Simulation summary

Formula  Space group  Method  Electronic density of states near the Fermi level (within about 0.2 eV) [states/eV per atom]
Ga2Mg6N  Fm-3m, #225  WC  0.435